DFT results

[r²SCAN+rVV10] MgCa2Sb2 (Cmc2_1, no. 36): avg. on-site spring constant k of Ca = 60 N/m, avg. on-site spring constant k of Mg = 80 N/m, avg. on-site spring constant k of Sb = 90 N/m
[r²SCAN+rVV10] Sb2TeSe2 (R3m): avg. on-site spring constant k of Sb = 77 N/m, avg. on-site spring constant k of Te = 82 N/m, avg. on-site spring constant k of Se = 63 N/m
[r²SCAN] OsGd6O12 (R-3, no. 148): avg. on-site spring constant k of Gd = 220 N/m, avg. on-site spring constant k of Os = 618 N/m, avg. on-site spring constant k of O = 170 N/m
[r²SCAN+rVV10] Ca3BiAs (Pmmn): avg. on-site spring constant k of Ca = 66 N/m, avg. on-site spring constant k of Bi = 72 N/m, avg. on-site spring constant k of As = 91 N/m
[r²SCAN] τ-zirconium hydrogen phosphate: avg. on-site spring constant k of Zr = 415 N/m, avg. on-site spring constant k of H = 270 N/m, avg. on-site spring constant k of P = 1050 N/m, avg. on-site spring constant k of O = 401 N/m
[r²SCAN] C (Fd-3m): avg. on-site spring constant k of C = 740 N/m
[r²SCAN+rVV10] ordered Cs0.75Rb0.25Cl (Cmmm, no. 65): avg. on-site spring constant k of Cs = 31 N/m, avg. on-site spring constant k of Rb = 26 N/m, avg. on-site spring constant k of Cl = 27 N/m
[r²SCAN] TiAg2BaS4 (I222, no. 23): avg. on-site spring constant k of Ag = 57 N/m, avg. on-site spring constant k of Ba = 52 N/m, avg. on-site spring constant k of Ti = 266 N/m, avg. on-site spring constant k of S = 114 N/m